Simulation summary

- amorphous SiO₂ with 4.1 OH/nm², reaction O-[C6H15Si]* + HfCl4 → O-HfCl3* + [C6H15Si]Cl at a full inhibitor layer of butyl(dimethylamino)dimethylsilane (bound by SiMe2(nBu)(NMe2) + H* → SiC6H15* + C2H7N; 2.1 per nm²), less one molecule per cell,, at a gas pressure of 10 Pa, in a 1.45 nm² simulation cell: transition-state theory on HSE06-D3(BJ)//r²SCAN+rVV10 (remark: not checked against measurements; one patch of a glass that a learned potential made; the slab has a lower form; with estimated vibrations) log10(r_net / s⁻¹) per site at 150 °C, competing reactions neglected -6.6, log10(r_net / s⁻¹) per site at 250 °C, competing reactions neglected -5.4, log10(r_net / s⁻¹) per site at 350 °C, competing reactions neglected -4.7